DFT results

compound & system & functional & remark & stable charge state across the a-In$_3$GaZn$_2$O$_8$ band gap [e] \\
\hline
substitutional Al on an In site near the amorphous HfO$_2$/amorphous In$_3$GaZn$_2$O$_8$ interface & 6.9 Å deep in a-In$_3$GaZn$_2$O$_8$, measured from interface 1 & HSE06 & one site in one model; shallow levels aren't counted; includes a wider rearrangement of the stack & 0.00 \\
substitutional W on an In site near the amorphous Al$_2$O$_3$/amorphous In$_3$GaZn$_2$O$_8$ interface & 2.5 Å deep in a-In$_3$GaZn$_2$O$_8$, measured from interface 1 & HSE06 & one site in one model; shallow levels aren't counted & 3 \\